Crystal	Symmetry	Method	Result
Ge2Sn3	R3m, no. 160	DFT-PBEsol	bulk modulus 49 GPa
BaCa2SiO5	P-42m, no. 111	r²SCAN+D4	mean electronic relative permittivity 3.233; long-wavelength refractive index (mean over directions) 1.798; birefringence (extraordinary less ordinary index) 0.004
TiCu3	Fm-3m, no. 225	MS-PBEl	volume 12.6 Å³ per atom
Li2MgSnTe4	P2/m, no. 10	vdW-DF2	formation energy -0.66 eV per atom